Formula & System & Method & min. Ge-Ge bond distance [Å] & Largest bonded Ge–Ge distance [Å] & Ge–Cl(ads) bond length [Å] \\
\hline
Ge(100)-p(2×2) (clean, buckled dimers) & surface Ge atom (bonded to 3 Ge, and to Cl of the adsorbate; 0.6 Å below the adsorbate-free surface's top heavy atom) beside intact adsorbed AlCl3, areal coverage of 0.78 per square nanometer & r2SCAN+rVV10 & 2.45 & 2.58 & 2.48 \\